| Compound | Symmetry | Functional | Remark | Mixing energy relative to InGaZnO4 and InGaCuO4 in the R3m structure [meV/atom] |
|---|---|---|---|---|
| monoclinic In2Ga2ZnCuO8 | Pm | SCAN | doubtful: it includes the strain energy of another functional's geometry | 4.598 |